Calculated properties

When Fe₂MnNi₇Pt₂ (Pmmm, #47) is calculated with DFT-LDA (remark: doubtful: it includes the strain energy of another functional's geometry), the E_f is -0.06 eV atom⁻¹.
When Ba2SrTi3O9 (P4/mmm) is calculated with r2SCAN meta-GGA (remark: doubtful: it includes the strain energy of another functional's geometry), the E_f is -3.42 eV atom⁻¹.
We ran LAK on FHSr (F4̄3m, #216) and found that its E_f is -2.50 eV atom⁻¹.
When O₂Sn (P3₂21, #154) is calculated with SevenNet-l3i5 (machine-learned potential), the E_f is -1.32 eV atom⁻¹. In experiments on O2Sn (tetragonal, P42/mnm), the formation enthalpy is -581 kJ/mol (293 K).